Computed values

Compound  Symmetry  System  Theory  Remark  Result
GeSi7C7Sn  P3m1  Al_Si (site 4 of 7), 1 in 21  DFT-r2SCAN  -  ΔE_sub -1.71 eV
NbVGe2Sb2  P4mm  neutral vanadium on the Nb site, 24-atom cell  r2SCAN+D3(BJ)  -  density of electronic states g(E) within roughly 0.4 eV on either side of the Fermi level 0.283 states/eV per atom
InAl2NAs2  P3m1  (11-20) face, 5.8 Å film  TASK  -  IP 5.30 eV
FrCsAu6Se4  C2/m  -  GAM  -  formation energy per atom -0.47 eV/atom
Sc4Ge2O  I4/mmm  (100) face, 4.1 Å film  DFT-PBEsol  -  WF 2.89 eV
Rb13Ba2Au5Br10  I4  far pair  DFT-r2SCAN  -  minimum distance between the two barium atoms 6.904 angstrom
InAu3Sn  Pmmn  -  PET-MAD-S 1.6 (machine-learned potential)  -  volume per atom 21.3 Å^3/atom
MoSn3S4Te4  Cm  neutral Mo_Te (3-fold site), 24-atom cell, from the pure elements  AM05  doubtful: it includes the strain energy of another functional's geometry  defect formation energy 1.81 eV